Within r²SCAN, orthorhombic B2C6Ca (Fmm2) is found to have a crystal density of 2.16 g/cm³ and a cohesion energy of 6.88 eV per atom. Within r2SCANh, Cu2Mg28InAlO32 (Cmmm) is found to have a theoretical energy band gap of 1.8 eV.